DFT results

Calculations on RbAgTe (P63/mmc, No. 194) with PBEsol on HSE06 bands + spin-orbit coupling yield a directionally averaged electron mobility at 300 K of 444.5 cm2/V·s, a 300 K electron mobility parallel to the basal plane of 571.1 cm2/V·s, a mobility of electrons parallel to the c axis at T = 300 K of 191.4 cm2/V·s, an orientation-averaged mobility of holes at 300 K of 129.2 cm2/V·s, a hole mobility in the ab plane at 300 K of 184.0 cm2/V·s and a hole mobility along the c axis at 300 K of 19.78 cm2/V·s. Calculations on SrCuSn (P63/mmc, No. 194) (on the lattice of SrCuGe) with HSE03 yield a computed band gap of 0.0 eV. Calculations on VFeSb (P63/mmc, No. 194) (+3% uniaxial strain along [1-100]) with optB86b-vdW (remark: doubtful) yield a magnetic moment of 0.0 Bohr magnetons per atom. With PET-OMAD-S (machine-learned potential), we obtain for Al2NP (P-4m2) a second-order elastic constant C44 of 78.37 GPa, a Poisson's ratio νH in the Hill approximation of 0.274, a Vickers hardness (empirical model) of 9.905 GPa, a vL (polycrystal) of 8.707 km s⁻¹, a transverse sound velocity vt of the polycrystalline aggregate of 4.857 km s⁻¹ and a Debye temperature derived from elastic moduli of 656.2 K.